DFT results

compound & system & method & shortest adsorbate–surface O–Cu distance (O of the adsorbate, Cu of the surface) [Å] & shortest adsorbate–surface Al–Cu distance (Al of the adsorbate, Cu of the surface) [Å] & Δd$_{max}$(Al–O)/d$_{0}$ upon adsorption [%] & Bader charge of the adsorbate [e] \\
\hline
clean Cu(111) & isopropoxodimethylaluminium adsorbed, slab cell with a surface area of 0.88 nm² & r²SCAN+rVV10 & 2.02 & 2.65 & 6 & 0.03 \\